DFT results

r²SCAN predicts that AgAlSnS4 (I-4, no. 82) has an average electron effective mass of 0.29 mₑ. HSE gives B3AlP2Sb2 (P3m1, no. 156) a transverse acoustic velocity vT in polycrystalline form of 4.371 km s⁻¹ and a Debye temperature (elastic) of 559.1 K. PET-MAD-S 1.6 (machine-learned potential) gives Ta5Al (Cmmm) (remark: without LO-TO splitting) a maximum zone-center phonon frequency (no LO-TO splitting) of 301 cm-1. HSE06+D3 gives LiYCl4 (C2/m, no. 12) (-1% uniaxial deformation along [010]) (remark: without LO-TO splitting) a maximum zone-center phonon frequency (no LO-TO splitting) of 312 cm-1. SCAN0 predicts that CsMg4Bi3 (P4/mmm) has a computed smallest valence-to-conduction band gap at the same k-point of 1.803 eV. r²SCAN predicts that ordered Cs0.5K0.5S (Imm2, no. 44) (keeping the CsRbS2 lattice) has a computed smallest valence-to-conduction band gap at the same k-point of 2.265 eV. HSE predicts that ZrGeSb (P4/nmm, no. 129) (+1% uniaxial deformation along [001]) has a wavenumber of the lowest-lying optical phonon at the Brillouin zone centre (negative if imaginary) of 99.96 cm-1. DD-RSH-CAM predicts that Cs2KTlCl6 (Fm-3m) has a computed band gap Eg of 5.69 eV. r²SCAN predicts that WMnMoAl (F-43m, no. 216) (keeping the WMnFeAl lattice) has a density of states within about 0.2 eV of the Fermi energy of 0.522 states/eV per atom, a ⟨vF⟩ of 3.741 10⁵ m/s, a spin polarisation in the vicinity of the Fermi level of -74.60 % and a maximum atom-resolved spin moment of 1.756 μ_B. evGW0@r²SCAN gives double perovskite Cs2NaYCl6 a computed band gap Eg of 8.43 eV. HSE predicts that Na2PoI6 (I4/m, no. 87) has a computed smallest valence-to-conduction band gap at the same k-point of 2.759 eV. vdW-DF-cx predicts that CaAg2InS4 (I-42m, no. 121) has a density of states within about 0.2 eV of the Fermi energy of 0.152 states/eV per atom.